Computed values

Formula, Space group, System, Functional, Remark, Result
reaction Mo(CH3C(CH2)(CH3)N)* → Mo* + CH3C(CH2)(CH3)N* on Si-terminated tetragonal MoSi2(112), -, -, harmonic transition-state theory on rev-vdW-DF2, "this method missed its lab check on barriers; the surface itself rearranges; no saddle, and the path may rise further", log10 of the backward rate constant in site⁻¹ s⁻¹ at 300 °C and unit coverages 4.9
silicon, -, "Cr_i–Al_Si complex, charge 0, spin 5/2, about C3v symmetry, nucleus: Al with 4 Si at 2.36 to 2.49 Å and 1 Cr at 2.51 Å, part of the defect, 2.51 Å from the atom with the most spin", DD-PBE0 on HSE06 geometries, the isotropic part lacks core polarization, a_iso(²⁷Al) -6.18 MHz; axial hyperfine coupling constant b of ²⁷Al with A∥ = a + 2b -0.16 MHz
"Re–Pt pair (neutral atoms, isolated)", -, "lowest electronic state found, classical scattering by the repulsive part of the potential, by centre-of-mass energy", scalar-relativistic CCSD(T), not checked against measurements, diffusion cross section at 100 eV 5.33 Å²; diffusion cross section at 300 eV 3.65 Å²
pristine Mo(110), -, "surface Mo atom (bonded to H and 10 Mo; level with the adsorbate-free surface's top heavy atom; one of 2 alike) beside reacted PhSH (split into C6H5S (on Mo) and H (on Mo)), coverage 0.89 per nm²", r²SCAN+rVV10, other products may be lower, bonded Mo–H distance 2.01 Å; Mo-Mo bond length (min) 2.65 Å; longest Mo–Mo bond 3.15 Å
clean AlN(0001) (2×2) Al-adatom surface, -, "neutral In atom on Al's site, 1.00 nm² cell", r²SCAN+rVV10, this method missed its lab check, segregation energy from the fifth atomic layer to an adatom's place (negative if favourable) -3.86 eV; segregation energy from the fifth atomic layer to the top atomic layer (a site that bears an adatom) (negative if favourable) -1.92 eV; segregation energy from the fifth atomic layer to the top atomic layer (a threefold site) (negative if favourable) -1.91 eV; segregation energy from the fifth atomic layer to the third atomic layer (negative if favourable) -0.07 eV
the reaction Ir(acac)3(g) + 9/2 CH3CH2OH(g) → Ir(s) + 21/2 CH3CHO(g) + 3/2 C2H4(g), -, acac: acetylacetonate, ωB97M(2) with measured sublimation enthalpies, the same calculation in ωB97M-V missed its lab check, reaction enthalpy at 298 K 5.36 eV
"lutetium and tantalum co-doped ZrO2, monoclinic P21/c polymorph, 6.25% and 6.25% of cation sites respectively", -, "stress-free, one quasi-random Zr28Lu2Ta2O64 cell", r²SCAN+rVV10, -, mean net Bader charge of Lu 2.21 e; mean net Bader charge of Zr 2.68 e; mean net Bader charge of Ta 3.04 e; mean net Bader charge of O -1.34 e
α-cristobalite SiO2(101) with 4.9 single silanols per nm², -, "C atom (in C2H6InO3; bonded to 3 H and In) of the adsorbed product of the step O-InMe2* + O3 → O-InMe(OOOMe)* (earlier: InMe3 binds at O-H and loses Me as CH4), coverage 0.61 per nm²", HSE06 ΔSCF on r²SCAN+rVV10 geometries, not checked against measurements; the product may have lower forms, C 1s binding energy shift with respect to C bound to 3 H and one In in gaseous trimethylindium 0.58 eV
underdense amorphous InGaZnO4 of density 4.75 g/cm³, -, "O atom (bonded to 3 In and 1 Zn; 3.19 Å from the defect) at interstitial H (charge -1; as a hydroxyl; nearest metals In at 2.7 Å, In at 2.8 Å, In at 2.8 Å, Ga at 2.8 Å and Ga at 2.9 Å)", LAK on r²SCAN geometries, "such values missed their lab check; a learned potential made the glass; it may ionize in a larger cell; metals trap two of the electrons, and in HSE06 such forms are almost never as stable as charge +1; includes a lasting rearrangement of the glass", oxygen-17 quadrupolar coupling C_Q 2.57 MHz
tetragonal tungsten disilicide, I4/mmm, "randomly distributed substitutional W on Si sites, 3.2 per 100 lattice sites, or 5% of the Si sites", DFT-PBEsol, -, typical W–W nearest-neighbor distance 3.10 Å; typical d_NN(W→Si) 2.59 Å; typical Si–Si nearest-neighbor distance 2.60 Å
Au adatom on freestanding 1H-MoS2 (monolayer) with one Mo atom substituted by Re, -, -, rev-vdW-DF2 on r²SCAN+rVV10 geometries, the same calculation in r2SCAN+rVV10 missed its lab check, "E_sheet + E_free atom − E_sheet+atom at the most stable site 1.51 eV; energy at the top of the pass-through barrier, relative to the atom far from the sheet 4.06 eV; energy change from an adatom on the pristine sheet to the most stable site -0.61 eV; energy at the top of the pass-through path measured from the adatom state on the pristine monolayer 4.96 eV"
pristine Ru(0001), -, "Cl atom (in ClMoO; bonded to Mo) of reacted MoOCl4 (split into ClMoO (on Ru) and 3 × Cl (on Ru)), coverage 0.99 per nm²", PBEsol ΔSCF on r²SCAN+rVV10 geometries, not checked against measurements; other products may be lower, Cl 2p3/2 binding energy plus the adsorbate-free surface's work function minus the 2p3/2 binding energy of Cl bonded to Mo in gaseous MoOCl4 -2.30 eV
"surface reaction CH2C(O)CHCC_ads → CCCHCO_ads + CH2_ads on CoSi2(111), Si termination", -, -, r²SCAN+rVV10//rev-vdW-DF2, not checked against measurements, reaction energy with each species adsorbed separately 0.85 eV
monoclinic Al13Ru4, C2/m, -, optB88-vdW//rev-vdW-DF2, -, harmonic formation enthalpy at 298 K -0.530 eV atom⁻¹
C14 SrMg2, P63/mmc, r2SCAN structure, LAK, -, "product of bulk resistivity and electron mean free path for current along a, with constant mean free path 20.0 ×10⁻¹⁶ Ω m²; ρ₀λ product along c (constant mean free path approximation) 22.4 ×10⁻¹⁶ Ω m²; ρ_0λ from the directionally averaged conductivity in the constant-mean-free-path approximation 20.7 ×10⁻¹⁶ Ω m²"
"Rh–Te pair (neutral atoms, isolated)", -, "lowest electronic state found, spin-unrestricted", scalar-relativistic r²SCAN, -, ⟨S²⟩ value at R = 0.8 Å 0.76; ⟨S²⟩ value at R = 0.9 Å 0.76; ⟨S²⟩ value at R = 1 Å 0.76; ⟨S²⟩ value at R = 1.1 Å 0.76; ⟨S²⟩ value at R = 1.2 Å 0.76; ⟨S²⟩ value at R = 1.3 Å 3.76